crystal & space group & method & remark & average high-frequency dielectric constant \\
\hline
Cl1 Ga1 S2 Zn1 & P2/m & DFT (PBE) & doubtful & 6.692 \\